Computed values

Calculations on InGa3P4 (space group Pm-3m) with GFN1-xTB (tight binding) yield a volume of 18.7 Å³ per atom. Calculations on the (11-20) surface of MgPb2S2Se (space group P3m1) (film thickness 10.1 Å) with hybrid DFT (HSE06) yield an electron affinity of 3.47 eV. Calculations on a neutral N vacancy (site 2 of 5) in Zr5V2C2N5 (space group P1) (28-atom cell) with r2SCAN+rVV10 (remark: doubtful: the cells may differ in a second way, such as a distortion that only some of them made, so their differences needn't come from the stated change) yield a density of states within about 0.4 eV of the Fermi level of 0.375 states/eV per atom. With DFT (r2SCAN), we obtain for ScNi2Al2 (space group P4/nmm) a lattice constant a of 3.806 Å and a lattice constant c of 10.35 Å. With MS-B86bl, we obtain for Sc2SiSe (space group R-3m) a density of states within about 0.2 eV of the Fermi level of 0.204 states/eV per atom and a mean Fermi velocity of 5.419 10⁵ m/s. Calculations on the (110) surface of Pd8Zn3P2 (space group Cmmm) (13.0 Å film) with PET-OMAD-S (machine-learned potential) yield a surface energy of 1.20 J/m². Calculations on Lu4ZrTi3O14 (space group R-3m) with MACE-MPA-0 (machine-learned potential) yield a volume of 11.9 Å³ per atom. With DFT (r2SCAN), we obtain for the (101) surface of Ca2MgCu4 (space group I4/mcm) (film thickness 12.0 Å) a surface energy of 0.92 J/m². Calculations on Pb incorporated on the In sublattice in UNi4In (space group F-43m) (site fraction 1/4) with OFR2 (remark: doubtful) yield a net spin moment of the cell of 3.455 μB. Calculations on Cd incorporated on the Ga sublattice (site 2 of 2) in In3Ga2AsSb4 (space group C2) (site fraction 1/6) with r2SCAN+D4 yield a computed gap between filled and empty levels of 0.000 eV. With hybrid DFT (HSE06), we obtain for Sn3Ge2 (space group Imma) a formation energy of 0.07 eV per atom. Calculations on TaRhNiCu (space group I-4m2) with DFT (PBEsol) yield an elastic Debye temperature of 376.1 K. With hybrid DFT (HSE06), we obtain for Ir substituting for Ru in Ru2NiAg (space group Cmmm) (1 in 18) (remark: doubtful: the cells may differ in a second way, such as a distortion that only some of them made, so their differences needn't come from the stated change) a density of states within about 0.4 eV of the Fermi level of 0.730 states/eV per atom. Calculations on the (010) surface of Ga6P5Sb (space group Cm) (11.7 Å film) with DFT-LDA yield an ionization energy of 5.01 eV. With PET-MAD-S 1.6 (machine-learned potential), we obtain for Ga2PBi (space group I-42d) a volume of 25.4 Å³ per atom. With BLYP, we obtain for a neutral Pt vacancy defect in Ir3PtGe4 (space group Pm) (pure-element reservoirs, 32-atom supercell) (remark: doubtful: it includes the strain energy of another functional's geometry) a formation energy of 0.27 eV. Experimentally, undoped Ga0.25Al0.75As (alloy, F-43m) has a band gap of 2.0 eV (300 K, indirect, Schottky barrier photoresponse). With DFT (PBEsol), we obtain for Zn incorporated on the Al sublattice (site 1 of 2) in GaAl3As4 (space group I-42m) (site fraction 1/15) a computed widest gap near the Fermi level of 1.319 eV and a computed gap between filled and empty levels of 0.000 eV. With DFT (PBEsol), we obtain for In substituting for Cd in chalcopyrite CdSnAs2 (space group I-42d) (25% In) a lattice constant a of 6.132 Å, a lattice constant c of 12.12 Å, a mean distance from the doped site to its 4 nearest neighbours of 2.667 Å and a change in volume per atom of 1.962 %. With GAM, we obtain for LaHS2 (space group P21/m) (remark: doubtful: the cell is unstable against strain in DFT) a shear modulus (Hill average) of 13.68 GPa, a Young's modulus (Hill average) of 36.89 GPa, a Poisson's ratio (Hill average) of 0.348, a longitudinal speed of sound in a polycrystal of 4.010 km/s, a transverse speed of sound in a polycrystal of 1.934 km/s and an elastic Debye temperature of 227.1 K. Calculations on the (010) surface of Zn2SeTe (space group Cm) (film thickness 10.4 Å) with SG4 (remark: doubtful: it includes the strain energy of another functional's geometry) yield a surface energy of 0.30 J/m². With SCAN+rVV10, we obtain for La4Co2Sn5 (space group C2/m) (remark: doubtful: it includes the strain energy of another functional's geometry) a formation energy of -0.69 eV per atom. With r2SCAN+rVV10, we obtain for the (11-20) surface of BaSbAsO6 (space group P312) (film thickness 7.7 Å) an ionization energy of 7.17 eV. With r2SCAN+D3(BJ), we obtain for PtPd3Te5Se3 (space group P1) a formation energy of -0.36 eV per atom. Calculations on the (11-20) surface of MgCd4S3Se2 (space group R3m) (film thickness 4.2 Å) with MS0 yield an ionization energy of 6.11 eV. Measurements on undoped SiC (15R, R3m) find a band gap of 2.9 eV (300 K). Calculations on Sn incorporated on the Si sublattice (site 3 of 5) in 15R-silicon carbide (site fraction 1/20) with TM yield a computed widest gap near the Fermi level of 1.738 eV and a computed gap between filled and empty levels of 1.738 eV. With SG4, we obtain for Sr2LaInTe4 (space group P2/m) a computed gap between filled and empty levels of 0.058 eV. With DFT (PBEsol), we obtain for Cr2NbMoN4 (space group P3m1) a density of states within about 0.4 eV of the Fermi level of 0.519 states/eV per atom. Calculations on the (100) surface of Mg4RhNi (space group I422) (film thickness 12.4 Å) with DFT (r2SCAN) yield a computed band gap of 0.00 eV. Calculations on a neutral Yb interstitial in YbPdBi (space group F-43m) (24-atom cell) with DFT (r2SCAN) yield a largest shift of a host atom of 0.184 Å. With r2SCAN+D4, we obtain for the (010) surface of GaAl2Sb3 (space group Cc) (film thickness 6.5 Å) (remark: doubtful: it includes the strain energy of another functional's geometry) a surface energy of 0.72 J/m². Calculations on vanadium incorporated on the Zn sublattice in ilmenite-type zinc metastannate (space group R-3) (dopant: V, 25%) with r2SCAN+D3(BJ) yield a net spin moment of the cell of 2.906 μB and a largest spin moment on one atom of 2.289 μB. Calculations on the (110) surface of LaScPd2 (space group P4/mmm) (film thickness 11.9 Å) with hybrid DFT (HSE06) yield a computed band gap of 0.00 eV.